crystal	space group	system	theory	result
PtPd6Cu	Fm-3m	neutral Cu vacancy, 32-atom cell	v2-sregTM	density of electronic states g(E) within roughly 0.4 eV on either side of the Fermi level 1.370 states/eV per atom
A15 IrCr3	-	Nb-on-Cr substitution, 1-in-24 replacement	r2SCAN+rVV10	density of electronic states g(E) within roughly 0.4 eV on either side of the Fermi level 1.286 states/eV per atom
GaRhO4	I41md	-	GGA-PBEsol	density of electronic states g(E) within roughly 0.4 eV on either side of the Fermi level 0.532 states/eV per atom; isotropic shear modulus μ (Hill approximation) 86.01 GPa; VRH-averaged elastic modulus E 229.1 GPa; c11 427.1 GPa; c12 61.90 GPa; c13 160.9 GPa
hafnium disilicide (HfSi2)	C2/c	In-on-Hf substitution, 1-in-10 replacement	r2SCAN+rVV10+SOC	density of electronic states g(E) within roughly 0.4 eV on either side of the Fermi level 0.266 states/eV per atom
PtW	Amm2	Co-on-Pt substitution (next to 4 Pt and 8 W), 1-in-18 replacement	HSE06 hybrid DFT	density of electronic states g(E) within roughly 0.4 eV on either side of the Fermi level 0.405 states/eV per atom
Ge3BiGaTe6	Cm	neutral Te-site vacancy (site 1 of 6), simulation box of 33 atoms	r2SCAN+rVV10	density of electronic states g(E) within roughly 0.4 eV on either side of the Fermi level 0.314 states/eV per atom
RhIrGe4	Fddd	Al-on-Ge substitution, 1-in-16 replacement	HSE06 hybrid DFT	density of electronic states g(E) within roughly 0.4 eV on either side of the Fermi level 0.337 states/eV per atom
ReLi2O3	R-3c	Nb-on-Re substitution, 1-in-8 replacement	r2SCAN meta-GGA	density of electronic states g(E) within roughly 0.4 eV on either side of the Fermi level 0.130 states/eV per atom; spin polarization ratio near the Fermi energy -58.45 %; total magnetic moment per cell 20 Bohr magnetons; maximum atom-resolved spin moment 1.764 Bohr magnetons